| compound | symmetry | method | Bader volume averaged over C sites [Å3] | Bader volume averaged over H sites [Å3] | Bader volume averaged over O sites [Å3] | Bader volume averaged over N sites [Å3] | Bader volume averaged over S sites [Å3] | Bader volume averaged over Cl sites [Å3] |
|---|---|---|---|---|---|---|---|---|
| C14H13Cl2NO2S | P-1 | r2SCAN+rVV10 | 10.3 | 6.3 | 17.6 | 13.0 | 5.9 | 29.1 |